First-principles data

Pt3Cu8 (C2/m, monoclinic) by PBEsol => density of states within about 0.4 eV of the Fermi level 0.385 states/eV per atom
MgTiCu4In2 (P4/mmm) by r2SCAN => density of states within about 0.4 eV of the Fermi level 0.338 states/eV per atom
ZrPtAl (P-62c), Au substituting for Pt (next to 6 Al and 3 Zr), 1 in 12 by r2SCAN+SOC => density of states within about 0.4 eV of the Fermi level 0.394 states/eV per atom
Zr2Nb3TaGe4 (Pm) by LAK => density of states within about 0.4 eV of the Fermi level 0.319 states/eV per atom
Nb2Cr3Fe (R-3m, rhombohedral), titanium at the niobium position, substituted fraction x = 1/8 by r2SCAN => density of states within about 0.4 eV of the Fermi level 0.821 states/eV per atom, spin polarisation near the Fermi level 26.73 %, net spin moment of the cell 12.93 μB, largest spin moment on one atom 2.500 μB
β-Mn-type Mo3Al2C, cobalt at the molybdenum position, substituted fraction x = 1/12 by vdW-DF-C09 => density of states within about 0.4 eV of the Fermi level 0.640 states/eV per atom
InSbSe4 (P2/m, monoclinic) by SCAN+rVV10 => density of states within about 0.4 eV of the Fermi level 0.442 states/eV per atom
TiPt2S2Se4 (P-3m1, trigonal) by TPSS (remark: doubtful: the average over energy may be far from the value at the Fermi level itself, and can even change the other way) => density of states within about 0.4 eV of the Fermi level 0.339 states/eV per atom
D03 Mg3Y (Fm-3m, cubic), neutral magnesium vacancy (next to 8 Mg), 32-atom simulation cell by TPSS => density of states within about 0.4 eV of the Fermi level 0.530 states/eV per atom
Ag4GeSb3Te8 (R-3m, rhombohedral), selenium at the tellurium position (next to 3 Ag and 3 Sb), substituted fraction x = 1/16 by HSE06 => density of states within about 0.4 eV of the Fermi level 0.219 states/eV per atom
Au12AgZn3 (P4/mmm, tetragonal), neutral gold vacancy (site 4 of 5), 32-atom simulation cell by AM05 => density of states within about 0.4 eV of the Fermi level 0.280 states/eV per atom
LaIrO5 (C2/c, monoclinic), nitrogen at the oxygen position (site 1 of 3), N doping level: 10% by r2SCAN => density of states within about 0.4 eV of the Fermi level 0.376 states/eV per atom, spin polarisation near the Fermi level 24.58 %, net spin moment of the cell 1.179 μB, largest spin moment on one atom 0.281 μB